Calculated properties

1. ordered Na$_{0.5}$Li$_{0.5}$Ca$_{2}$SbO (I4/mmm): r2SCAN with spin-orbit coupling VBM spin splitting (r2SCAN) 0.000 meV, linear spin-splitting coefficient at the valence band maximum (r2SCAN) 0.00 eV Å, Rashba character of the spin texture around the valence band maximum in r²SCAN 0.00 %, spin splitting at the bottom of the conduction band with the r2SCAN meta-GGA 0.000 meV, linear spin-splitting coefficient at the conduction band minimum (r2SCAN) 0.00 eV Å
2. Ga$_{16}$W$_{2}$O$_{24}$Se$_{3}$S (Pm): r2SCAN with spin-orbit coupling VBM spin splitting (r2SCAN) 437 meV, spin splitting at the bottom of the conduction band with the r2SCAN meta-GGA 175 meV, valley splitting at the valence band maximum (r2SCAN) 437 meV